Computed values

Calculations on lithium scandium oxide (LiScO2) in R-3m, no. 166 with rigid-ion Morse (force field) yield an elastic tensor component C11 of 220.6 GPa, an elastic tensor component C12 of 64.77 GPa, an elastic tensor component C13 of 59.25 GPa, an elastic tensor component C33 of 384.4 GPa and an elastic tensor component C44 of -9.17 GPa.